Simulation summary

Cd3MgSe2S2 in R3m, 4/4 SL; DFT (PBEsol); electron band mass: 0.11 m_e
MgZnC (magnesium zinc carbide) in P4/nmm, 1/1 SL; mBJ (remark: doubtful); electron band mass: 0.23 m_e
WMoAsPBr2 in P3m1, 1/1 SL; mTASK; electron band mass: 0.64 m_e
cubic BAs in F-43m; DFT (r2SCAN); electron band mass: 0.29 m_e
Ba2OTe in P4/nmm; hybrid DFT (HSE06); electron band mass: 0.38 m_e
B4SbAsP2 in Pm, 1/1 SL; MS2; electron band mass: 0.29 m_e
ScInN2 in Pmm2, 3 + 3 superlattice; DFT (r2SCAN); electron band mass: 0.27 m_e
GeSSe in C2/m; DFT (LDA); electron band mass: 0.55 m_e
Rb2AlGaS4 (rubidium aluminum gallium sulfide) in Pm, 2/2 SL; DFT (r2SCAN); electron band mass: 0.43 m_e
CdSiAsP in I212121, 1/1 SL; DFT (PBEsol); electron band mass: 0.21 m_e
Na2Cu2BrClI2 in P3m1, 1 + 1 superlattice; DFT (r2SCAN); electron band mass: 0.26 m_e
InP (indium phosphide) in P42/mnm; DFT (PBEsol); electron band mass: 0.06 m_e; vs lab value: InP (F-43m): electron mass 0.08 m_e (300 K)
CsSrSb (cesium strontium antimonide) in P4/nmm; mBJ (remark: doubtful); electron band mass: 0.84 m_e
Bi2TaVO8 (bismuth tantalum vanadium oxide) in P2/c, 2/2 SL; DFT (r2SCAN) (remark: doubtful); electron band mass: 1.92 m_e
In2H2SeS in P1, 1/1 SL; rSCAN; electron band mass: 0.29 m_e
Y2CSe in R3m; SCAN; electron band mass: 0.29 m_e
rhombohedral KNbO3 in R3m; DFT (PBEsol) (remark: doubtful: two programs disagree under PBEsol); electron band mass: 0.65 m_e
Ba2Sr2SbBiO in Cm, 2/2 SL; DFT (r2SCAN); electron band mass: 0.24 m_e
Cs2KCu3AsP in R3m; DFT (r2SCAN) (remark: doubtful); electron band mass: 0.75 m_e
LaYAl2O6 in P4/mmm, 2 + 2 superlattice; DFT (r2SCAN); electron band mass: 0.52 m_e
CsGeClBr2 in P4mm; DFT (PBEsol); electron band mass: 0.10 m_e
Sc2SeSF2 in Pmm2, 3/3 SL; hybrid DFT (HSE06); electron band mass: 0.44 m_e
TiPt2S6 in R-3; rev-vdW-DF2; electron band mass: 1.47 m_e
ScInO3 (scandium indium oxide) in R3c; mBJ; electron band mass: 0.49 m_e
chalcopyrite-type ZnSiP2; HLE17 (remark: doubtful); electron band mass: 0.39 m_e; vs lab value: electron mass 0.4 m_e (single crystal)
InNbO4 in Cmcm; DFT (r2SCAN); electron band mass: 0.78 m_e
Ba2ZrTiO6 in P4mm, 2 + 2 superlattice; DFT (PBEsol); electron band mass: 0.66 m_e
YSeS in Pmmm, 1/1 SL; r²SCAN-L; electron band mass: 0.34 m_e
cubic CaSiO3 perovskite in Pm-3m; DFT (LDA); electron band mass: 0.42 m_e
Ag2Au2SnGeO4 in C2, 1/1 SL; DFT (PBEsol); electron band mass: 0.50 m_e
Ru2P2SeS in P-1, 4/4 SL; mTASK; electron band mass: 1.14 m_e
Al2SeSBr2 in Pm; mTASK (remark: doubtful); electron band mass: 0.48 m_e